- HfIr₆Si₄ (P-6m2): r²SCAN real permittivity ε′ at 633 nm 12, ε″(633 nm) 22
- ZrInBi (I4/mmm): r2SCAN+rVV10 real permittivity ε′ at 633 nm 4.8, ε″(633 nm) 21
- TaNbMo2 (P4/mmm): r²SCAN real permittivity ε′ at 633 nm -3.5, ε″(633 nm) 18
- CrCoRh₄Ga₂ (P4/mmm): r²SCAN real permittivity ε′ at 633 nm 2.5, ε″(633 nm) 26
- Mg3Pd2Ga4 (C2/m): r²SCAN real permittivity ε′ at 633 nm -9.5, ε″(633 nm) 25
- Ca₂PdPt₃As₄ (P-4m2): r²SCAN real permittivity ε′ at 633 nm -7.4, ε″(633 nm) 9.9
- BaPd₂Ag₃ (P6/mmm): r²SCAN real permittivity ε′ at 633 nm -4.7, ε″(633 nm) 10
- Sc3N2 (R-3m): r²SCAN real permittivity ε′ at 633 nm 0.17, ε″(633 nm) 8.0
- NdOs4B4 (P42/n): r²SCAN real permittivity ε′ at 633 nm 16, ε″(633 nm) 18
- BaAuIn₂Si (I4mm): r²SCAN real permittivity ε′ at 633 nm 6.3, ε″(633 nm) 27
- Ba₃Bi₂Sb₄ (C2/m): r2SCAN+rVV10 real permittivity ε′ at 633 nm 3.7, ε″(633 nm) 13
- Sc₂Pt₄GaAl (Amm2): r²SCAN real permittivity ε′ at 633 nm 2.6, ε″(633 nm) 18
- RhPdCuAl (F-43m): r²SCAN real permittivity ε′ at 633 nm -1.2, ε″(633 nm) 19
- BaPt₂Sn (Pnma): r²SCAN real permittivity ε′ at 633 nm -2.0, ε″(633 nm) 18
- Y₂W₂C₃ (C2/m): r²SCAN real permittivity ε′ at 633 nm 3.6, ε″(633 nm) 15
- Mg₄Ag₃Ga₄ (C2/m): r²SCAN real permittivity ε′ at 633 nm -17, ε″(633 nm) 26
- CaPtP₂ (P2/m): r²SCAN real permittivity ε′ at 633 nm 9.5, ε″(633 nm) 13
- C₂₀H₈NiS₁₂ (P-1): r2SCAN+rVV10 real permittivity ε′ at 633 nm 5.2, ε″(633 nm) 0.34
- MgAu6Zn5 (Cmmm): r²SCAN real permittivity ε′ at 633 nm -13, ε″(633 nm) 16
- BaZnInSn₂ (I-4m2): r²SCAN real permittivity ε′ at 633 nm -1.1, ε″(633 nm) 31
- Y₂B₄C (Immm): r²SCAN real permittivity ε′ at 633 nm -1.2, ε″(633 nm) 11
- ZrIn2 (Cmmm): r²SCAN real permittivity ε′ at 633 nm 5.7, ε″(633 nm) 25
- PaHg (P-6m2): r²SCAN real permittivity ε′ at 633 nm -9.2, ε″(633 nm) 22
- LaPd₅Ge₂ (Immm): r²SCAN real permittivity ε′ at 633 nm -4.8, ε″(633 nm) 19
- SrCa₂InO (P4/mmm): r2SCAN+rVV10 real permittivity ε′ at 633 nm 7.3, ε″(633 nm) 7.2
- Ca₂Ni₄SnSb₃ (P-4m2): r²SCAN real permittivity ε′ at 633 nm -2.5, ε″(633 nm) 9.4
- V₂Rh₃Pt₃ (P-6m2): r²SCAN real permittivity ε′ at 633 nm 5.6, ε″(633 nm) 60
- Pt₃Zn₂Al (P-3m1): r²SCAN real permittivity ε′ at 633 nm -7.7, ε″(633 nm) 8.4
- GdNi (Cmcm): r²SCAN real permittivity ε′ at 633 nm -2.7, ε″(633 nm) 21
- FeIrAl2 (P4/mmm): r²SCAN real permittivity ε′ at 633 nm -0.09, ε″(633 nm) 19
- Nb₂Au₃ (I4/mmm): r²SCAN real permittivity ε′ at 633 nm -5.8, ε″(633 nm) 15
- Y₃Pt₂ (P4/mbm): r²SCAN real permittivity ε′ at 633 nm -5.7, ε″(633 nm) 15